Calculated properties

Crystal  Method  Separation between the metal and substrate slabs [Å]
Be(0001) on K-ended KMgF3(001) (cubic perovskite structure)  r2SCAN+rVV10  3.27